[TASK] nitrogen dangling bond with three Ga neighbours plus an added F atom, near the interface of an Al2O3 on GaN(0001) stack, 1.3 Å into the GaN from interface 2, the N face, (000-1), of GaN against Al2O3 (remark: one site in one model; a lower structure may be missing; the passivant doesn't stay bonded at the defect; the defect moves or rebonds away from this site; the same calculation in HSE06 missed its lab check): transition level above valence band of GaN (0/-1) = 0.45 eV
[r2SCAN] nitrogen substituting for oxygen near the interface of amorphous HfO2 on amorphous In2O3, 2.3 Å into the amorphous In2O3 from interface 1 (remark: one site in one model; the glass itself may hold the carrier; includes a wider rearrangement of the stack; the same calculation in HSE06 missed its lab check): transition level above valence band of amorphous In2O3 (+5/+4) = 0.98 eV, transition level above valence band of amorphous In2O3 (+4/+2) = 1.05 eV
[RPBE//rev-vdW-DF2] the reaction Ru(EtCp)(dmpd)* → Ru(dmpd)* + (EtCp)* on Ru(10-15) precovered with 11.8 H per nm², 1.69 nm² cell, dmpd: 2,4-dimethylpentadienyl (remark: the barrier may be far too high, as the path may not begin at the reactant's lowest pose; DFT didn't follow the whole path; the reactant is unbound in this method, so this means little): activation barrier from the adsorbed reactant = 1.88 eV
[HSE06 ΔSCF] SiO2 on Si3N4, Si atom (bonded to 1 O at 1.61 Å, 2 N at 1.67 to 1.81 Å and 1 Br at 2.19 Å; bonded to the added Br; 0.7 Å into the amorphous Si3N4 from the interface) at a Si dangling bond (backed by two N and one O) with added Br (charge 0; 0.2 Å into the amorphous SiO2 from the interface) in a stack (remark: atoms' shifts narrowly missed their lab check; one small model of the interface; the frozen core made Si's shifts 12% too large in test molecules): core-level Si 2p binding-energy shift (relative to the same atom without the defect) = 0.61 eV
[RPBE//rev-vdW-DF2] SiH3CH3 adsorbed on (100)-oriented, Co/Si-terminated CoSi after prior adsorption of 3.4 CH2CHCH2 per nm², 1.17 nm² cell (remark: the same calculation in rev-vdW-DF2 missed its lab check on clean surfaces; the layer rearranges into a higher form than its reference, and a lower one may exist): adsorption energy (negative if bound) = 0.56 eV
[DD-PBE0 on HSE06 geometries] 4H-SiC (space group P63mc), vanadium (V, which isn't a vacancy) on Si's site next to interstitial C, 4H polytype, charge +2, spin 1/2, on the quasi-cubic site of Si, about Cs symmetry, nucleus: Si with 4 C at 1.87 to 1.90 Å, 4.09 Å from the atom with the most spin, mean of 2 alike (remark: the isotropic part lacks core polarization): isotropic ²⁹Si hyperfine coupling a = -12.2 MHz, axial ²⁹Si hyperfine coupling b (A∥ = a + 2b) = -2.38 MHz
[ωB97X-D3(BJ)] gas-phase oxygen transfer Rh(C2H4)2(acac) + N2O → RhO(C2H4)2(acac) + N2, acac: acetylacetonate (remark: spin-contaminated): activation entropy at 298 K and 1 bar (from separated reactants, singlet path) = -136.5 J/(mol K), zero-point contribution to the activation enthalpy (from separated reactants, singlet path) = -7.2 kJ/mol
[CCSD(T) with measured sublimation enthalpies] process that consumes Ir(CH2CHCH2)(CO)3(g) and 9 H2O(g) and evolves 6 CO2(g) and 23/2 H2(g) per atom of solid iridium deposited: reaction enthalpy at 298 K = 2.47 eV
[HSE06] diamond cubic silicon (space group Fd-3m), tin–chromium defect pair (Sn_{Si}–Cr_{i}), charge +1, spin 5/2, about C2v symmetry, nucleus: Si with 3 Si at 2.32 to 2.39 Å, 1 Cr at 2.51 Å and 1 Sn at 2.61 Å, 2.51 Å from the atom with the most spin, mean of 2 alike (remark: the isotropic part lacks core polarization): principal ²⁹Si hyperfine value (smallest in size) = 6.69 MHz, principal ²⁹Si hyperfine value (middle in size) = 6.97 MHz, principal ²⁹Si hyperfine value (largest in size) = 9.20 MHz
[PBE0-D3(BJ)//ωB97X-D3(BJ)] gas-phase ion-pair formation e⁻ + SeCl(NHtBu) → SeCl⁻ + NHtBu⁺ (rearranged) + e⁻ (remark: not checked against measurements): thermochemical threshold energy at 0 K = 5.12 eV
[r2SCAN] amorphous In-Zn-O with In:Zn = 2:1, O atom (bonded to 2 In and 2 Zn; 2.97 Å from the defect) at an O vacancy holding two H (charge 0; as two H on metals; the missing O was bonded to 1 In and 2 Zn; nearest metals Zn at 2.0 Å, In at 2.1 Å, Zn at 2.3 Å, In at 3.4 Å and In at 3.4 Å) (remark: such values missed their lab check; a learned potential made the glass): quadrupole coupling C_Q of ¹⁷O = 3.75 MHz, field-gradient asymmetry η = 0.64
[r2SCAN+rVV10//rev-vdW-DF2] the reaction AlI* → Al* + I* on Al-terminated Al3Ta(110) precovered with 17.2 Al per nm², 1.4 nm² cell (remark: this method puts whole depositions too far uphill): reaction energy (each species adsorbed separately) = 0.21 eV
[HSE06-D3(BJ)//r2SCAN+rVV10 with a ωB97M-V cluster correction] α-cristobalite SiO2(101) terminated by 4.9 non-geminal single silanol groups per nm², reaction O-Cu(hfac)* + N2H4 → O-Cu(NHNH2)* + Hhfac (co-reactant's ligand exchange; following O-H* + Cu(hfac)2 → O-Cu(hfac)* + Hhfac; the grafted Cu is bonded to one O of the surface), 1.63 nm² cell (remark: not checked against measurements): adsorption energy before reaction (negative if bound) = -1.60 eV, reaction energy (from the separated reactants to the separated products) = 0.49 eV, reaction energy (from the separated reactants to the adsorbed products, before desorption) = 0.48 eV, desorption energy of the gaseous product = 0.01 eV
[HSE06] monoclinic gallium(III) oxide, carbon–zinc defect pair (C_{O}–Zn_{Ga}), charge 0, spin 1/2, on the Ga site with 4 O at a mean 1.84 Å and the O site with 3 Ga at a mean 1.87 Å, about C1 symmetry, nucleus: Zn with 3 O at 1.88 to 1.95 Å and 1 C at 2.15 Å, part of the defect, 2.15 Å from the atom with the most spin (remark: the isotropic part lacks core polarization): isotropic ⁶⁷Zn hyperfine coupling a = 73.2 MHz, axial ⁶⁷Zn hyperfine coupling b (A∥ = a + 2b) = 11.5 MHz
[PBEsol] tungsten (W) (space group Im-3m), atomic N_ads on the (110) face, unreconstructed, with the step along [1-11], on the vicinal (5 4 -1) surface with terraces 11.6 Å wide, one N per 8.2 Å of step, with N in the terrace's middle, bonded to 3 W of the terrace: height above the unrelaxed terrace = 1.09 Å, shortest N-W distance = 1.96 Å
[DD-PBE0 on HSE06 geometries] HfO2 (space group Pca21), Mg on Hf's site next to Si on Hf's site, charge -3, spin 1/2, about C1 symmetry, nucleus: O with 3 Hf at 2.04 to 2.14 Å, 2.82 Å from the atom with the most spin (remark: the electron may be partly the host's own): isotropic ¹⁷O hyperfine coupling a = -22.9 MHz, axial ¹⁷O hyperfine coupling b (A∥ = a + 2b) = -3.26 MHz, quadrupole coupling eQVzz/h of ¹⁷O = 1.66 MHz, net spin on the atom (in its Voronoi cell) = 0.039 electrons
[HSE06 on r2SCAN+rVV10 geometries] an NbOI2-type monolayer of TaOFCl (Cl and F on alternate bridges, with the metals paired across Cl), relaxed from a polar start (remark: not checked against measurements; it has no polar well): valence band maximum relative to the vacuum above (at X) = -6.044 eV, conduction band minimum relative to the vacuum above (at Y) = -4.253 eV
[DD-RSH-CAM] zircon-type hafnium silicate, vanadium incorporated on the silicon sublattice (remark: less sure for a partly filled d or f shell; this method missed its lab check): transition level above valence band (+1/0) = 3.58 eV, transition level below conduction band (+1/0) = 5.32 eV, transition level above valence band (0/-1) = 4.71 eV, transition level below conduction band (0/-1) = 4.18 eV, transition level above valence band (-1/-2) = 7.60 eV, transition level below conduction band (-1/-2) = 1.29 eV
[r2SCAN+rVV10 on rev-vdW-DF2 geometries] adsorbate-free TiC(100), ordered monolayer of the carboxylic acid C9H18O2 (R-COOH → RCOO* + ½ H2, R = octyl), 5.36 molecules per nm², 1 per cell (remark: not checked against measurements): reaction energy per molecule (from the uncoated surface and the gas, negative if favourable) = -1.60 eV, work function of the uncoated surface = 4.54 eV
[HSE06 + transition-state theory with r2SCAN prefactors] (H2)_i in amorphous In–Ga–Zn–O (In:Ga:Zn = 2:2:1), mean over sites beside voids (remark: a learned potential made the glass; not checked against measurements): log10 of the lowest-barrier hop's rate per second (charge 0, H2 moves to another place, at 100 °C) = 4.1, log10 of the lowest-barrier hop's rate per second (charge 0, H2 moves to another place, at 250 °C) = 6.5, log10 of the lowest-barrier hop's rate per second (charge 0, H2 moves to another place, at 400 °C) = 7.9
[r2SCAN] zinc-blende GaP (space group F-43m), Sb on Ga's site, in its lowest form at each charge (remark: not checked against measurements): isotropic principal value of the elastic dipole (positive if it expands the crystal) (charge +2, Fermi level at the valence band top) = 7.9 eV
[a collision-limit estimate on ωB97M(2)//PBE0-D3(BJ)] gas-phase reaction [Ag(iPr-amd)]2 → 2 Ag(iPr-amd), iPr-amd: N,N'-diisopropylacetamidinato (remark: not checked against measurements): log10 of an upper bound on the high-pressure rate constant in s⁻¹ (200 °C) = -14.1, log10 of an upper bound on the high-pressure rate constant in s⁻¹ (300 °C) = -7.9, log10 of an upper bound on the high-pressure rate constant in s⁻¹ (400 °C) = -3.6
[HSE06+rVV10 on r2SCAN+rVV10 geometries] single Sc atom on freestanding 1H-phase WSe2 monolayer with both Se atoms removed from each of two neighbouring columns (remark: the same calculation in r2SCAN+rVV10 missed its lab check): binding energy (at its deepest site, against the free atom, positive if bound) = 5.19 eV, energy relative to the free atom (at the transition state for passing through) = -4.20 eV, energy relative to an adatom on the pristine sheet (at its deepest site) = -4.01 eV, energy relative to an adatom on the pristine sheet (at the transition state for passing through) = -3.02 eV
[HSE06 on r2SCAN+rVV10 geometries] antipolar orthorhombic (Pbca) HfO2 with Y on 6.25% of the cation sites and P on 6.25% of the cation sites, stress-free, one quasi-random Hf28Y2P2O64 cell (remark: not checked against measurements): calculated band gap (counting any defect levels) = 5.54 eV